First-principles data

At the r2SCAN+rVV10 level, the silver iodide (110)/lanthanum hafnate (110) interface shows a work of separation of 0.46 J m-2, a minimum distance across the interface d_min of 2.23 Å and an interface dipole potential of 1.06 eV. At the r2SCAN+rVV10 level, the dysprosium oxide (110)/Si₃Ge(112) [diamond structure (110)] interface shows a work of separation of 2.04 J m-2, a minimum distance across the interface d_min of 1.70 Å and an interface dipole potential of -3.31 eV. At the r2SCAN+rVV10 level, the Ti₅Si₄(100)/NaTmS₂(0001) interface (remark: this method failed a lab check: work of separation) shows a work of separation of 0.78 J m-2. At the r2SCAN+rVV10 level, the tetragonal lead titanate (100)/calcium sulfide (100) interface shows a work of separation of 1.74 J m-2, a minimum distance across the interface d_min of 2.43 Å and an interface dipole potential of -0.28 eV. At the r2SCAN+rVV10 level, the silicon diselenide (110)/neodymium oxychloride (001) interface shows a work of separation of 0.25 J m-2, a minimum distance across the interface d_min of 3.53 Å and an interface dipole potential of -0.85 eV. According to r2SCAN+rVV10, I-42d CuInS2(110) on Pnma Sb2S3(100) has a work of separation of 0.36 J m-2, a minimum distance across the interface d_min of 2.91 Å and an interface dipole potential of 0.65 eV. According to r2SCAN+rVV10, the platinum diselenide (0001)/titanium monosilicide (001) interface has a work of separation of 1.02 J m-2, a minimum distance across the interface d_min of 2.63 Å and a work function difference (PtSe₂ minus TiSi) of 0.96 eV. According to r2SCAN+rVV10, Pm-3m YMg(100) on Fm-3m LiBr(100) (remark: this method failed a lab check: work of separation) has a work of separation of 0.89 J m-2. According to r2SCAN+rVV10, R32 Ni3S2(10-11) on I-42m Cu2CdSnTe4(001) (remark: this method failed a lab check: work of separation) has a work of separation of 0.67 J m-2. At the r2SCAN+rVV10 level, the Ni₃Ge(111)/Nb₅N₆(0001) interface shows a work of separation of 2.73 J m-2, a minimum distance across the interface d_min of 2.64 Å and a work function difference (Ni₃Ge minus Nb₅N₆) of 1.35 eV. At the r2SCAN+rVV10 level, the titanium trialuminide (112)/lanthanum hafnate (110) interface (remark: this method failed a lab check: work of separation) shows a work of separation of 0.84 J m-2. According to r2SCAN+rVV10, the Gd₃GaO₆(110)/boron oxide (01-11) interface has a work of separation of 1.38 J m-2, a minimum distance across the interface d_min of 1.46 Å and an interface dipole potential of -2.27 eV. At the r2SCAN+rVV10 level, P2/c ZnWO4(010) on R-3c FeBO3(10-11) shows a work of separation of 0.96 J m-2, a minimum distance across the interface d_min of 1.86 Å and an interface dipole potential of -0.10 eV. According to r2SCAN+rVV10, the yttrium disilicate (110) (thortveitite type)/sodium(110) interface (remark: this method failed its lab check) has a work of separation of 0.57 J m-2, a W_adh (upper limit 2 × metal surface energy) of 0.53 J m-2 and a wetting angle of 0 °. According to r2SCAN+rVV10, the tellurium dioxide (101) (paratellurite type)/aluminum(001) interface (remark: the interface didn't stay intact; this method failed its lab check) has a work of separation of 3.08 J m-2, a W_adh (upper limit 2 × metal surface energy) of 2.39 J m-2 and a wetting angle of 0 °. According to r2SCAN+rVV10, the zirconium nitride (100)/barium hydride chloride (001) interface (remark: this method failed a lab check: work of separation) has a work of separation of 0.45 J m-2.